Crystal & Symmetry & Theory & Result \\
\hline
NaLiMn(CO$_{3}$)(PO$_{4}$) & P2$_{1}$ & r²SCAN+U & Mn 3d electron count per atom (filled states) 4.9; manganese 3d band centre (filled states only, valence band top at zero) -3.73 eV; C 2p electron count per atom (filled states) 1.4; carbon 2p band centre (filled states only, valence band top at zero) -6.36 eV; P 3p electron count per atom (filled states) 1.0; phosphorus 3p band centre (filled states only, valence band top at zero) -5.94 eV \\
Sc$_{4}$BiS$_{2}$ & Cmcm & r2SCAN & Sc 3d electron count per atom (filled states) 2.0; centroid of the occupied Sc 3d PDOS (E$_{F}$ = 0) -2.35 eV; Bi 6s electron count per atom (filled states) 1.6; centroid of the occupied Bi 6s PDOS (E$_{F}$ = 0) -11.61 eV; Bi 6p electron count per atom (filled states) 4.0; centroid of the occupied Bi 6p PDOS (E$_{F}$ = 0) -3.12 eV \\